Simulation summary

* additional S atom in a-Ti35Al15N50, averaged over supercells, no ZPE correction: DFT (r2SCAN) (remark: not checked against measurements; the glass itself settled at a saddle, which makes this unsure; an unconverged hop may be higher; one hop may have a higher saddle; for H in metallic glasses such barriers are mostly above the measured ones; a learned potential made the glass) activation energy of permeation (per atom, from triplet S2 gas) 1.81 eV
* additional F atom in a-Ru80P20, averaged over supercells, no ZPE correction: PBEsol on rescaled r2SCAN geometries (remark: not checked against measurements; leaves out a cell with no converged saddle; for H in metallic glasses such barriers are mostly above the measured ones; a learned potential made the glass) activation energy of permeation (per atom, from F2 gas) 1.34 eV
* additional S atom in a-TiSi, in one cell, at the highest saddle of the easiest endless path, with nearby atoms Ti 2.16, Si 2.33, Ti 2.42, Si 2.43, Ti 2.45 Å away, without zero-point energy: RPBE on rescaled r2SCAN geometries (remark: not checked against measurements; for H in metallic glasses such barriers are mostly above the measured ones; a learned potential made the glass) activation energy of permeation (per atom, from triplet S2 gas) 0.82 eV
* additional He atom in a-Ru50Ta50, in one cell, at the highest saddle of the easiest endless path, with nearby atoms Ta 2.00, Ta 2.01, Ta 2.25, Ta 2.36, Ta 2.53 Å away, without zero-point energy: DFT (r2SCAN) (remark: not checked against measurements; for H in metallic glasses such barriers are mostly above the measured ones; a learned potential made the glass) activation energy of permeation (per atom, from He gas) 4.15 eV, activation energy of diffusion 1.29 eV
* additional C atom in a-Al60Ti40, in one cell, at the highest saddle of the easiest endless path, with nearby atoms Al 1.94, Ti 2.01, Ti 2.01, Ti 2.07, Al 2.13 Å away, without zero-point energy: PBEsol on rescaled r2SCAN geometries (remark: not checked against measurements; for H in metallic glasses such barriers are mostly above the measured ones; a learned potential made the glass) activation energy of permeation (per atom, from diamond) 0.93 eV, activation energy of diffusion 2.04 eV
* additional Cl atom in a-Ta50C25N25, in one cell, at the highest saddle of the easiest endless path, with nearby atoms Ta 2.44, Ta 2.48, C 2.49, Ta 2.51, Ta 2.62, N 2.70, C 2.76, N 2.77, C 2.79, Ta 2.83, Ta 3.00 Å away, without zero-point energy: RPBE on rescaled r2SCAN geometries (remark: not checked against measurements; for H in metallic glasses such barriers are mostly above the measured ones; a learned potential made the glass) activation energy of permeation (per atom, from Cl2 gas) 4.47 eV
* additional N atom in a-Ta75Si25, single cell, highest saddle along the lowest-barrier percolating path, neighbours Ta at 1.96, 1.97, 2.05, 2.08 Å, no ZPE: RPBE on rescaled r2SCAN geometries (remark: not checked against measurements; for H in metallic glasses such barriers are mostly above the measured ones; a learned potential made the glass) activation energy of permeation (per atom, from N2 gas) -0.29 eV, activation energy of diffusion 2.13 eV
* additional F atom in a-Ti47N33O20, averaged over supercells, no ZPE correction: PBEsol on rescaled r2SCAN geometries (remark: not checked against measurements; the glass itself settled at a saddle, which makes this unsure; a cell of the glass isn't fully settled; the settled glass's own saddles weren't calculated, which makes the barrier unsure; for H in metallic glasses such barriers are mostly above the measured ones; a learned potential made the glass) activation energy of permeation (per atom, from F2 gas) -1.98 eV
* additional He atom in a-Ti35Si22N43, in one cell, at the highest saddle of the easiest endless path, with nearby atoms Si 1.95, N 1.97, N 1.99, Si 2.09, N 2.25, Ti 2.34, Ti 2.93 Å away, without zero-point energy: PBEsol on rescaled r2SCAN geometries (remark: not checked against measurements; for H in metallic glasses such barriers are mostly above the measured ones; a learned potential made the glass) activation energy of permeation (per atom, from He gas) 2.55 eV, activation energy of diffusion 2.05 eV
* an extra F atom in amorphous Ta50Si20N30, mean over cells, without zero-point energy: RPBE on rescaled r2SCAN geometries (remark: not checked against measurements; for H in metallic glasses such barriers are mostly above the measured ones; a learned potential made the glass) activation energy of permeation (per atom, from F2 gas) -0.43 eV
* an extra C atom in amorphous Ta4N, in one cell, at the highest saddle of the easiest endless path, with nearby atoms Ta 2.03, Ta 2.04, Ta 2.25, Ta 2.26, Ta 2.28 Å away, without zero-point energy: RPBE on rescaled r2SCAN geometries (remark: not checked against measurements; for H in metallic glasses such barriers are mostly above the measured ones; a learned potential made the glass) activation energy of permeation (per atom, from diamond) 0.62 eV
* an extra Cl atom in amorphous Ta75Si25, in one cell, at the highest saddle of the easiest endless path, with nearby atoms Ta 2.33, Ta 2.34, Ta 2.40, Ta 2.41, Ta 2.95 Å away, without zero-point energy: DFT (r2SCAN) (remark: not checked against measurements; for H in metallic glasses such barriers are mostly above the measured ones; a learned potential made the glass) activation energy of permeation (per atom, from Cl2 gas) 2.80 eV